crystal & space group & case & functional & substitutional energy [eV] \\
\hline
TaNb3P4 & Cm & Zr substituting for Ta (site 2 of 2), 1 in 4 & PET-MAD-S 1.6 (machine-learned potential) & -0.84 \\